thermal ALD cycle MoF₅ / purge / SiH₄ / purge for Mo on Mo(110), doses: 10 Pa for 2 s then 100 Pa for 10 s, with 5 s purges by a mean-field microkinetic model on r²SCAN+rVV10//rev-vdW-DF2 (worse than guessing on published processes) (remark: this model missed its lab check; some by-products' volatility is assumed; self-limited growth; the outcome rests on a by-product's vapour pressure, which is very unsure) -> net Mo atom uptake per ALD cycle at 200 °C 12 atoms/nm²
thermal AB-cycle ALD of Mo₃Si (A = MoBr₄, B = SiH₃Cl) on Si-terminated Mo₃Si(110), doses: 10 Pa for 2 s then 100 Pa for 10 s, with 5 s purges by a mean-field microkinetic model on rev-vdW-DF2 (worse than guessing on published processes) (remark: this model missed its lab check; growth from the precursor alone may be false; some by-products' volatility is assumed; self-limited growth, off the film's composition; the amount may depend on the film's assumed reach) -> net Mo atom uptake per ALD cycle at 300 °C 20 atoms/nm², net Si atom uptake per ALD cycle at 300 °C 40 atoms/nm², net Mo atom uptake per ALD cycle at 400 °C 23 atoms/nm², net Si atom uptake per ALD cycle at 400 °C 45 atoms/nm²
thermal AB-cycle ALD of MoSi₂ (A = MoO₂Cl₂, B = SiH₄) on Si-terminated tetragonal MoSi₂(112), doses: 10 Pa for 2 s then 100 Pa for 10 s, with 5 s purges by a mean-field microkinetic model on rev-vdW-DF2 (worse than guessing on published processes) (remark: this model missed its lab check; some by-products' volatility is assumed; saturation is unsure, as dense layers rebuild the surface; no growth of MoSi2, with solid SiO2 favoured; that may be false, as this functional puts deposition too far uphill) -> net Mo atom uptake per ALD cycle at 300 °C 0.00 atoms/nm², net Si atom uptake per ALD cycle at 300 °C 0.00 atoms/nm², net Mo atom uptake per ALD cycle at 400 °C 0.00 atoms/nm², net Si atom uptake per ALD cycle at 400 °C 0.00 atoms/nm²